Computed values

| crystal | space group | case | theory | conduction band minimum below the vacuum level [eV] |
|---|---|---|---|---|
| monoclinic cesium cadmium indium phosphide CsCdInP2 | C2/m, no. 12 | (100) facet, 6.8 Å film | TASK | 1.37 |
| 6H-PbI2 | P3m1 | sheet, 3 layers | rev-vdW-DF2 | 4.09 |
| orthorhombic ErSeO3Cl | Pnma, no. 62 | (010) facet, 10.4 Å film | HSEsol | 3.06 |
| Hf3TiS4Se4 | Pm | sheet, 2 layers | LDA | 5.63 |